Computed values

compound, symmetry, case, theory, remark, result
PbB2O4, Ama2, (100) surface, r2SCAN, -, surface energy 0.32 J/m2
BiMg5Pd6, P4/mmm, -, r2SCAN, -, density 8.06 g/cm³; energy above competing phases 27 meV/atom; cohesive energy 3.57 eV/atom; states at Fermi level 0.34 per eV per atom
Fe4GaS8, F-43m, -, r2SCAN+rVV10, -, largest atomic moment 1.73 μB; magnetisation 0.38 T; size of the spin polarisation at Fermi level 100 %; lead of parallel spins over the best other order 7 meV per magnetic atom
Ag3Al2O12V3, Ia-3d, -, r2SCAN, -, density 5.22 g/cm³; energy above competing phases 35 meV/atom; cohesive energy 5.37 eV/atom
F3Nb2S4Si, Cm, -, vdW-DF3-opt2, -, energy of formation -1.87 eV/atom
AcAsS, P2_1/m, -, HSE06, -, calculated least direct gap 0.90 eV; calculated band gap with spin-orbit coupling 0.86 eV
BeMoO4, I-4, (100) surface, r2SCAN+rVV10, -, surface energy 0.44 J/m2
Fe3SiTi2, Immm, -, HSE06, -, calculated band gap 0.95 eV
As2Au2TbTl, P6_3/mmc, -, r2SCAN, 4f moments left out, net moment 0.00 μB/atom
AlW4, R-3m, -, r2SCAN, -, volume 15.7 Å³/atom
Na8O6U, R-3, -, r2SCAN, -, energy of formation -1.87 eV/atom
Cd2Cu2MnTi2 (001), I4/mmm, -, r2SCAN, -, work function 4.13 eV
B2InO6Tl, R32, -, r2SCAN, -, bulk modulus 157 GPa
BaCuAu, P63/mmc, -, r2SCAN, -, bulk modulus 50 GPa
HfO6TaY, P2_1/c, -, r2SCAN, -, volume 12.5 Å³/atom
willemite-type zinc orthogermanate (3-1-21), -, -, r2SCAN, -, surface energy 1.12 J/m2
AgBi4Li3Se8, R-3m, -, r2SCAN+rVV10, -, energy of formation -0.70 eV/atom
ordered Hf0.5Ti0.5C (110), P4/mmm, sites: 1, "RPA, on RPBE's structures", -, adsorption energy of H in the RPA -0.44 eV; adsorption energy of OH in the RPA -0.15 eV; adsorption energy of H less that of OH in the RPA -0.29 eV
B6Ta2Ti, R-3m, -, r2SCAN, -, density 9.39 g/cm³; cohesive energy 7.26 eV/atom; states at Fermi level 0.119 per eV per atom
NiSi4Te2Zr2, I4/mmm, -, r2SCAN, -, volume 19.9 Å³/atom
Mg2ZnTe3, Cc, -, DD-r2SCANH with spin-orbit coupling, -, excess of the least direct gap over the band gap by DD-r2SCANH 0.00 eV
MgN4TiZr2, P4_2/mmc, -, r2SCAN, -, volume 11.0 Å³/atom
BeGeO4Sr (010), Cc, -, r2SCAN, -, ionization energy 5.18 eV
BaW4Al2B4, I-42m, -, r2SCAN, -, calculated band gap 0.00 eV